Computed values

Rh growth on Rh(111) by thermal ALD with cyclopentadienylrhodium dicarbonyl followed by O₃ and then H₂, doses: 10 Pa for 2 s then 100 Pa for 10 s then 100 Pa for 10 s, with 5 s purges; a mean-field microkinetic model on RPBE//rev-vdW-DF2 (worse than guessing on published processes) (remark: this model missed its lab check; the model has no sink for the precursor's carbon, so any that stays limits growth; self-limited growth); net growth per cycle (GPC) of Rh at 200 °C: 2.9 atoms/nm²; net growth per cycle (GPC) of Rh at 300 °C: 2.7 atoms/nm²; net growth per cycle (GPC) of Rh at 400 °C: 2.7 atoms/nm²